First-principles data

formula	symmetry	method	average volume per atom [Å3/atom]
Cl4In2Zn	C2/m	optPBE-vdW	27.3